Sr3Ti2SnO9 (space group P4/mmm) (+4.5% biaxial strain in the (001) plane) was studied in GGA-PBE, where its strain along the (001) plane normal equals -2.299 %.
Within GGA-PBE, Li6SiWTe8 (space group P-42m) (ε_biax = -1.6% in the (001) plane) is found to have a strain along the (001) plane normal of 0.442 %.
RuRh2CoAl4 (space group P4mm) (ε_biax = -2.25% in the (001) plane) was studied in GGA-PBEsol, where its strain along the (001) plane normal equals 1.808 %.
Within GGA-PBE, rutile GeO2 (ε_biax = +1% in the (001) plane) is found to have a strain along the (001) plane normal of -0.579 %.
Within GGA-PBE, L10 PtZn (ε_biax = -1.2% in the (001) plane) is found to have a strain along the (001) plane normal of 1.833 %.
Within GGA-PBEsol, NaFeAs (space group P4/nmm) (ε_biax = +2.4% in the (001) plane) is found to have a strain along the (001) plane normal of -2.500 %.
Within GGA-PBEsol, MgCdSn2P4 (space group I-4) (ε_biax = +3% in the (001) plane) is found to have a strain along the (001) plane normal of -3.780 %.
Within r2SCAN meta-GGA, alpha-Ag3VO4 (ε_biax = -1.5% in the (001) plane) is found to have a strain along the (001) plane normal of 1.698 %.
HfZr4O10 (space group I4/mmm) (ε_biax = -1.5% in the (001) plane) was studied in GGA-PBEsol, where its strain along the (001) plane normal equals 0.610 %.
Within GGA-PBEsol, Zr4CAs4 (space group I4/mmm) (ε_biax = -2.4% in the (001) plane) is found to have a strain along the (001) plane normal of 3.327 %.
L10 TiGa (space group P4/mmm) (+0.8% biaxial strain in the (001) plane) was studied in GGA-PBEsol, where its strain along the (001) plane normal equals -0.699 %.
HfAgGa2 (space group P4/mmm) (ε_biax = +3% in the (001) plane) was studied in r2SCAN meta-GGA, where its strain along the (001) plane normal equals -2.985 %.